| formula | case | theory | remark | ⁶⁹Ga isotropic hyperfine coupling [MHz] | ⁶⁹Ga anisotropic hyperfine parameter b (A∥ = a + 2b) [MHz] |
|---|---|---|---|---|---|
| GaN (gallium mononitride) | Mg_Ga-F_i pair, charge -1, spin 1/2, about Cs symmetry, nucleus: Ga with 4 N at 1.95 to 1.96 Å, 2.7 Å from the atom with the most spin | PBEsol on HSE06 geometries | the isotropic part lacks core polarization | -12.5 | 0.86 |